Crystal	Space group	System	Functional	Average nearest-neighbour interatomic distance [Å]	Average Sn-site bond length (6 nearest neighbors) [Å]
MgSn3C4N8	R-3m	keeping the MgZn3C4N8 lattice	DFT (r2SCAN)	1.445	2.259